| Crystal | Symmetry | Case | Theory | Remark | Result | observed |
|---|---|---|---|---|---|---|
| Ca1 Cd1 F6 Rb2 | #225 | indium substituting for cadmium, substituted fraction x = 1/4 | r2SCAN+D3(BJ)-ATM | - | net spin moment of the cell 1 μB; largest spin moment on one atom 0.267 μB | - |
| AgCuTl2Cl6 | I4/mmm | Pb substituting for Tl, 1 in 8 | HSE12s | - | density of states within about 0.4 eV of the Fermi level 0.227 states/eV per atom | - |
| Heusler MnNi2Sb | - | - | PBEsol | - | lattice constant a 5.970 Å | a = 5.985 Å (L2_1 (Heusler)) |
| CdGeO3 perovskite | Pnma | Bi substituting for Ge, 1 in 8 | r2SCAN | - | substitution energy 3.46 eV | - |
| In2 S2 Se1 | - | antimony substituting for selenium in a sheet, dopant: Sb, 11.1% | PBEsol+D3 | doubtful: the moment doesn't fit the electron count, so bands are partly filled on this k-mesh | net spin moment of the cell 0.716 μB; largest spin moment on one atom 0.116 μB | - |
| δ-Cr | - | substitutional tantalum (14-fold site), substituted fraction x = 1/32 | PBEsol | - | substitution energy 0.58 eV | - |
| Fe2 Si2 U1 | #139 | (100)-oriented surface, 3.9 Å thick film | SOGGA | - | net magnetic moment 0.00 μB per atom | - |
| Au2Ag7Ga2 | C2/m | (010) surface, 8.0 Å film | HSEsol | doubtful | density of states within about 0.2 eV of the Fermi level 0.290 states/eV per atom | - |
| Be2 Ge1 In4 N8 Si1 | #38 | - | HSE06 | - | density 6.040 g/cm³; mean distance to the nearest neighbour 1.886 Å; lattice constant a 6.395 Å; lattice constant b 6.391 Å; lattice constant c 9.285 Å; mean distance from Si to its 4 nearest neighbours 1.783 Å | - |
| Al7 Ba2 Zn1 | #115 | neutral aluminum vacancy (site 1 of 5), 40-atom cell, chemical potentials of the pure elements | optPBE-vdW | doubtful: it includes the strain energy of another functional's geometry | formation energy 1.42 eV | - |
| C1 N4 Nb3 V2 | #156 | neutral nitrogen vacancy (site 2 of 4), cell size N_atoms = 40 | v2-sregTM | - | density of states within about 0.4 eV of the Fermi level 0.415 states/eV per atom | - |
| Br2 Cd1 Cl2 Rb2 | #139 | neutral copper interstitial defect, cell size N_atoms = 35 | DD-r2SCANH | doubtful: the k-mesh, or the interpolation on it, may be too coarse | computed widest gap near the Fermi level 3.145 eV | - |
| Nb2 O5 | #12 | cobalt substituting for niobium, dopant: Co, 12.5% | SCAN0 | doubtful | computed widest gap near the Fermi level 2.655 eV | undoped Nb2 O5 (amorphous): band gap = 3.4 eV |
| Au3 Mg8 Rh1 | #12 | - | r2SCAN | - | mean distance from Rh to its 8 nearest neighbours 2.732 Å; mean distance from Au to its 8 nearest neighbours 2.798 Å | - |
| Sb3AsTe3 | C2/m | neutral Li interstitial, 42-atom cell | r2SCAN+D3(BJ) | - | density of states within about 0.4 eV of the Fermi level 0.344 states/eV per atom | - |
| C1 N1 Nb1 Zr1 | #25 | neutral zirconium vacancy (next to 4 C and 2 N), cell size N_atoms = 32 | optB88-vdW | - | density of states within about 0.4 eV of the Fermi level 0.314 states/eV per atom | - |
| Sr2CuO2Br | R-3m | (11-20) surface, 6.0 Å film | PBEsol | - | electron affinity 1.77 eV | - |
| Pt3 S8 V1 | #164 | bismuth substituting for platinum (site 1 of 2), substituted fraction x = 1/9 | r2SCAN+D3(BJ) | - | lattice constant a 3.518 Å; lattice constant c 21.39 Å; mean distance from the doped site to its 6 nearest neighbours 2.643 Å; change in volume per atom 3.819 % | - |
| thortveitite-type Mn2P2O7 | - | - | optB86b-vdW | not the ground state | computed widest gap near the Fermi level 1.670 eV; computed gap between filled and empty levels 1.670 eV | - |
| Ba2Ca7Se3Te6 | Cm | - | LDA | - | formation energy -1.81 eV per atom | - |
| YbBr2 | Pbcn | - | HSE06 | doubtful | computed band gap 3.06 eV | - |
| Ag5 Au1 | #123 | (101)-oriented surface, 11.2 Å thick film | r2SCAN | - | mean distance to the nearest neighbour 2.837 Å; distance between the film's outermost nuclei 10.08 Å; shortest distance between two atoms 2.777 Å | - |
| Mg4 N8 Nb3 Zr1 | #166 | neutral magnesium vacancy (site 1 of 2), cell size N_atoms = 32 | PBEsol | doubtful: the average over energy may be far from the value at the Fermi level itself, and can even change the other way | density of states within about 0.4 eV of the Fermi level 0.236 states/eV per atom | - |
| Bi2 In1 Ti5 | #15 | neutral bismuth vacancy, cell size N_atoms = 32 | PBEsol | - | density of states within about 0.4 eV of the Fermi level 1.097 states/eV per atom | - |